Computed values

When Fe4InAlB4 (Cmmm) is calculated with PET-OMat-S (machine-learned potential) (remark: not the ground state), the volume is 9.8 Å³ per atom.

We ran DFT-LDA on TiV3O8 (P2/m) (at 5 GPa) and found that its calculated band gap is 0.00 eV.

When monoclinic SnCSi2O8 (C2) (+1.5% biaxial strain in the (010) plane) is calculated with DFT (PBE), the volume is 13.0 Å³ per atom.

When monoclinic ZrHf3O8 (P2/m) is calculated with GW (G0W0@PBE), the calculated band gap is 5.53 eV.

When rhombohedral Pb2CGe (R3m) is calculated with DFT (PBE), the density is 7.921 g/cm³, the mean distance to the nearest neighbour is 2.451 Å, the lattice constant a is 4.126 Å, the lattice constant c is 21.29 Å and the mean distance from the Pb site to its first shell of neighbours is 2.432 Å.

When orthorhombic MnFeNi2 (Pmm2) is calculated with MACE-MPA-0 (machine-learned potential), the volume is 11.6 Å³ per atom.

We ran DFT (PBE) on orthorhombic InAl2Sb3 (Imm2) and found that its volume is 32.1 Å³ per atom.

We ran PBE0@PBE on orthorhombic WMoO6 (Amm2) (+3% uniaxial strain along [010]) and found that its calculated smallest direct gap is 3.942 eV.